Calculations on SrPdGaSn in R3m with r2SCAN yield a per-atom electron population of the occupied Pd(4d) states of 9.4, an EF-referenced center of mass of the occupied Pd 4d partial DOS of -3.27 eV, a per-atom electron population of the occupied Ga(4s) states of 1.3, an EF-referenced center of mass of the occupied Ga 4s partial DOS of -6.12 eV, a per-atom electron population of the occupied Ga(4p) states of 2.4 and an EF-referenced center of mass of the occupied Ga 4p partial DOS of -2.54 eV. With r2SCAN, we obtain for tinaksite (K₂NaCa₂TiSi₇O₁₉(OH)) a per-atom electron population of the occupied K(3p) states of 6.0, a centroid of the occupied K 3p PDOS (E_VBM = 0) of -11.46 eV, a per-atom electron population of the occupied Ti(3d) states of 1.9, a centroid of the occupied Ti 3d PDOS (E_VBM = 0) of -2.59 eV, a per-atom electron population of the occupied H(1s) states of 0.3 and a centroid of the occupied H 1s PDOS (E_VBM = 0) of -6.72 eV. Calculations on Mn3Cr3V2O16 in P1 with r2SCAN+U yield a per-atom electron population of the occupied Mn(3d) states of 4.8, a centroid of the occupied Mn 3d PDOS (E_VBM = 0) of -4.54 eV, a per-atom electron population of the occupied Cr(3d) states of 4.0, a centroid of the occupied Cr 3d PDOS (E_VBM = 0) of -2.70 eV, a per-atom electron population of the occupied V(3d) states of 2.8 and a centroid of the occupied V 3d PDOS (E_VBM = 0) of -4.46 eV. Calculations on Ag₅AuTe₆ in C2/m with r2SCAN+rVV10 yield a per-atom electron population of the occupied Ag(4d) states of 9.8, an EF-referenced center of mass of the occupied Ag 4d partial DOS of -4.56 eV, a per-atom electron population of the occupied Au(5d) states of 9.6, an EF-referenced center of mass of the occupied Au 5d partial DOS of -4.86 eV, a per-atom electron population of the occupied Te(5s) states of 1.9 and an EF-referenced center of mass of the occupied Te 5s partial DOS of -11.48 eV. Calculations on Tl3BiSc2Te6 in C2/m with r2SCAN+rVV10 yield a per-atom electron population of the occupied Tl(6s) states of 1.9, a centroid of the occupied Tl 6s PDOS (E_VBM = 0) of -5.70 eV, a per-atom electron population of the occupied Tl(6p) states of 1.1, a per-atom electron population of the occupied Bi(6s) states of 2.0, a centroid of the occupied Bi 6s PDOS (E_VBM = 0) of -11.62 eV and a per-atom electron population of the occupied Bi(6p) states of 2.5. Calculations on Mg₂Rh₃Ge in Cmmm with r2SCAN yield a per-atom electron population of the occupied Rh(4d) states of 8.7, an EF-referenced center of mass of the occupied Rh 4d partial DOS of -2.47 eV, a per-atom electron population of the occupied Ge(4s) states of 1.4, an EF-referenced center of mass of the occupied Ge 4s partial DOS of -9.73 eV, a per-atom electron population of the occupied Ge(4p) states of 2.9 and an EF-referenced center of mass of the occupied Ge 4p partial DOS of -4.41 eV. Calculations on C6H3FeN2O5 in C2/c with r2SCAN+rVV10 yield a per-atom electron population of the occupied N(2p) states of 3.5, a centroid of the occupied N 2p PDOS (E_VBM = 0) of -6.20 eV, a per-atom electron population of the occupied H(1s) states of 0.6 and a centroid of the occupied H 1s PDOS (E_VBM = 0) of -6.45 eV. Calculations on ScCu₂As₂ in P3̄m1 with r2SCAN yield a per-atom electron population of the occupied As(4p) states of 4.2 and an EF-referenced center of mass of the occupied As 4p partial DOS of -3.26 eV. Calculations on HfRh₂Sn₂ in Pmmn with r2SCAN yield a per-atom electron population of the occupied Sn(5p) states of 2.7 and an EF-referenced center of mass of the occupied Sn 5p partial DOS of -3.61 eV. Calculations on Li₄CuTeO₆ in C2 with r2SCAN+U yield a per-atom electron population of the occupied Cu(3d) states of 9.2, a centroid of the occupied Cu 3d PDOS (E_VBM = 0) of -3.27 eV, a per-atom electron population of the occupied Te(5s) states of 0.7, a centroid of the occupied Te 5s PDOS (E_VBM = 0) of -9.42 eV, a per-atom electron population of the occupied Te(5p) states of 1.3 and a centroid of the occupied Te 5p PDOS (E_VBM = 0) of -5.61 eV. With r2SCAN, we obtain for CeZnN2 in R-3m a per-atom electron population of the occupied N(2p) states of 4.1 and a centroid of the occupied N 2p PDOS (E_VBM = 0) of -1.67 eV. With r2SCAN+rVV10, we obtain for FrCuAm₂S₄ in Cmcm a per-atom electron population of the occupied Cu(3d) states of 9.6, an EF-referenced center of mass of the occupied Cu 3d partial DOS of -2.43 eV, a per-atom electron population of the occupied Am(6d) states of 1.9, a per-atom electron population of the occupied Am(5f) states of 6.5, an EF-referenced center of mass of the occupied Am 5f partial DOS of -0.70 eV and a per-atom electron population of the occupied S(3p) states of 4.7. Calculations on Hf₃TaC₄ in R3̄m with r2SCAN yield a per-atom electron population of the occupied Hf(5d) states of 2.8, a per-atom electron population of the occupied Ta(5d) states of 3.6, a per-atom electron population of the occupied C(2p) states of 3.4 and an EF-referenced center of mass of the occupied C 2p partial DOS of -3.61 eV. Calculations on C₁₀H₄Ba₂O₉ in C2/c with r2SCAN+rVV10 yield a per-atom electron population of the occupied Ba(5p) states of 6.0, a centroid of the occupied Ba 5p PDOS (E_VBM = 0) of -10.56 eV, a per-atom electron population of the occupied H(1s) states of 0.5, a centroid of the occupied H 1s PDOS (E_VBM = 0) of -6.01 eV, a per-atom electron population of the occupied C(2p) states of 2.4 and a centroid of the occupied C 2p PDOS (E_VBM = 0) of -5.07 eV. With r2SCAN+rVV10, we obtain for vacancy-ordered double perovskite cesium hexaiodoplatinate a per-atom electron population of the occupied Cs(5p) states of 6.0, a centroid of the occupied Cs 5p PDOS (E_VBM = 0) of -7.39 eV, a per-atom electron population of the occupied Pt(5d) states of 8.7, a centroid of the occupied Pt 5d PDOS (E_VBM = 0) of -3.61 eV, a per-atom electron population of the occupied I(5p) states of 5.3 and a centroid of the occupied I 5p PDOS (E_VBM = 0) of -1.62 eV. With r2SCAN+U+rVV10, we obtain for NaAgCoBr₄ in I4̄ a per-atom electron population of the occupied Ag(4d) states of 9.9, a centroid of the occupied Ag 4d PDOS (E_VBM = 0) of -1.93 eV, a per-atom electron population of the occupied Co(3d) states of 7.3, a centroid of the occupied Co 3d PDOS (E_VBM = 0) of -3.81 eV, a per-atom electron population of the occupied Br(4p) states of 5.6 and a centroid of the occupied Br 4p PDOS (E_VBM = 0) of -2.22 eV. Calculations on Y2Ru5InB2 in P4/mbm with r2SCAN yield a per-atom electron population of the occupied Y(4d) states of 2.0, an EF-referenced center of mass of the occupied Y 4d partial DOS of -2.42 eV, a per-atom electron population of the occupied Ru(4d) states of 7.3, an EF-referenced center of mass of the occupied Ru 4d partial DOS of -2.08 eV, a per-atom electron population of the occupied In(5s) states of 1.0 and an EF-referenced center of mass of the occupied In 5s partial DOS of -6.19 eV. Calculations on GaCrTe₃ in P2₁/m with r2SCAN+rVV10 yield a per-atom electron population of the occupied Ga(4s) states of 1.2, a centroid of the occupied Ga 4s PDOS (E_VBM = 0) of -7.31 eV, a per-atom electron population of the occupied Ga(4p) states of 1.9, a per-atom electron population of the occupied Cr(3d) states of 4.8, a centroid of the occupied Cr 3d PDOS (E_VBM = 0) of -2.37 eV and a per-atom electron population of the occupied Te(5s) states of 1.7. With r2SCAN, we obtain for Hf₂ZrNiPt₂Al₃ in Amm2 a per-atom electron population of the occupied Pt(5d) states of 8.8, an EF-referenced center of mass of the occupied Pt 5d partial DOS of -4.45 eV, a per-atom electron population of the occupied Al(3p) states of 2.4 and an EF-referenced center of mass of the occupied Al 3p partial DOS of -3.35 eV. With r2SCAN+U, we obtain for VP₄O₁₂ in C2/m a per-atom electron population of the occupied V(3d) states of 2.9, a centroid of the occupied V 3d PDOS (E_VBM = 0) of -3.55 eV, a per-atom electron population of the occupied P(3p) states of 1.1, a centroid of the occupied P 3p PDOS (E_VBM = 0) of -6.13 eV, a per-atom electron population of the occupied O(2p) states of 4.9 and a centroid of the occupied O 2p PDOS (E_VBM = 0) of -3.77 eV. With r2SCAN, we obtain for Pt₅TlAs in P4/mmm a per-atom electron population of the occupied Pt(5d) states of 9.0, an EF-referenced center of mass of the occupied Pt 5d partial DOS of -3.33 eV, a per-atom electron population of the occupied Tl(6s) states of 1.3, an EF-referenced center of mass of the occupied Tl 6s partial DOS of -7.72 eV, a per-atom electron population of the occupied Tl(6p) states of 2.1 and an EF-referenced center of mass of the occupied Tl 6p partial DOS of -4.70 eV. With r2SCAN+rVV10, we obtain for KCeAuS3 in Cmcm a per-atom electron population of the occupied K(3p) states of 6.0, a centroid of the occupied K 3p PDOS (E_VBM = 0) of -13.19 eV, a per-atom electron population of the occupied Ce(5d) states of 2.2, a per-atom electron population of the occupied Ce(4f) states of 1.1, a centroid of the occupied Ce 4f PDOS (E_VBM = 0) of -0.77 eV and a per-atom electron population of the occupied Au(5d) states of 9.5. Calculations on CsGdP₄O₁₂ in P2₁/c with r2SCAN yield a per-atom electron population of the occupied Cs(5p) states of 6.0, a centroid of the occupied Cs 5p PDOS (E_VBM = 0) of -5.41 eV, a per-atom electron population of the occupied Gd(5d) states of 1.1, a centroid of the occupied Gd 5d PDOS (E_VBM = 0) of -3.44 eV, a per-atom electron population of the occupied Gd(4f) states of 7.0 and a centroid of the occupied Gd 4f PDOS (E_VBM = 0) of -1.83 eV. Calculations on Ca2Pd4GeSi in P-3m1 with r2SCAN yield a per-atom electron population of the occupied Si(3p) states of 3.1 and an EF-referenced center of mass of the occupied Si 3p partial DOS of -3.26 eV. With r2SCAN+rVV10, we obtain for FrFe2Te3 in Cmcm a per-atom electron population of the occupied Fe(3d) states of 6.5, a centroid of the occupied Fe 3d PDOS (E_VBM = 0) of -3.17 eV, a per-atom electron population of the occupied Te(5s) states of 1.9, a centroid of the occupied Te 5s PDOS (E_VBM = 0) of -10.83 eV, a per-atom electron population of the occupied Te(5p) states of 4.7 and a centroid of the occupied Te 5p PDOS (E_VBM = 0) of -2.22 eV. With r2SCAN, we obtain for TiTa₃Mo in Cm a per-atom electron population of the occupied Ti(3d) states of 2.8, an EF-referenced center of mass of the occupied Ti 3d partial DOS of -1.42 eV, a per-atom electron population of the occupied Ta(5d) states of 4.0, an EF-referenced center of mass of the occupied Ta 5d partial DOS of -1.82 eV, a per-atom electron population of the occupied Mo(4d) states of 5.4 and an EF-referenced center of mass of the occupied Mo 4d partial DOS of -1.96 eV. With r2SCAN, we obtain for Sr₂MgAu₃Al₄ in P4̄m2 a per-atom electron population of the occupied Au(5d) states of 9.6, an EF-referenced center of mass of the occupied Au 5d partial DOS of -5.28 eV, a per-atom electron population of the occupied Al(3p) states of 2.7 and an EF-referenced center of mass of the occupied Al 3p partial DOS of -2.53 eV. With r2SCAN, we obtain for Li₅S₂Cl in P2₁/c a per-atom electron population of the occupied S(3p) states of 5.4, a centroid of the occupied S 3p PDOS (E_VBM = 0) of -1.14 eV, a per-atom electron population of the occupied Cl(3p) states of 5.7 and a centroid of the occupied Cl 3p PDOS (E_VBM = 0) of -3.49 eV. Calculations on TlCr₂PaO₈ in C2/m with r2SCAN yield a per-atom electron population of the occupied Tl(6s) states of 1.9, a centroid of the occupied Tl 6s PDOS (E_VBM = 0) of -4.27 eV, a per-atom electron population of the occupied Tl(6p) states of 0.4, a centroid of the occupied Tl 6p PDOS (E_VBM = 0) of -4.70 eV, a per-atom electron population of the occupied Cr(3d) states of 3.9 and a centroid of the occupied Cr 3d PDOS (E_VBM = 0) of -5.02 eV. With r2SCAN, we obtain for ScZrRu in C2/m a per-atom electron population of the occupied Sc(3d) states of 1.7, an EF-referenced center of mass of the occupied Sc 3d partial DOS of -1.73 eV, a per-atom electron population of the occupied Zr(4d) states of 3.0, an EF-referenced center of mass of the occupied Zr 4d partial DOS of -2.02 eV, a per-atom electron population of the occupied Ru(4d) states of 7.5 and an EF-referenced center of mass of the occupied Ru 4d partial DOS of -2.46 eV. With r2SCAN, we obtain for SrPdPtGe₂ in I4̄m2 a per-atom electron population of the occupied Pd(4d) states of 9.3, an EF-referenced center of mass of the occupied Pd 4d partial DOS of -3.52 eV, a per-atom electron population of the occupied Pt(5d) states of 9.1, an EF-referenced center of mass of the occupied Pt 5d partial DOS of -3.69 eV, a per-atom electron population of the occupied Ge(4s) states of 1.5 and an EF-referenced center of mass of the occupied Ge 4s partial DOS of -8.97 eV. Calculations on CuMn₅Te₈ in F4̄3m with r2SCAN+rVV10 yield a per-atom electron population of the occupied Cu(3d) states of 9.8, an EF-referenced center of mass of the occupied Cu 3d partial DOS of -2.63 eV, a per-atom electron population of the occupied Mn(3d) states of 5.4, an EF-referenced center of mass of the occupied Mn 3d partial DOS of -3.66 eV, a per-atom electron population of the occupied Te(5s) states of 1.9 and an EF-referenced center of mass of the occupied Te 5s partial DOS of -11.42 eV.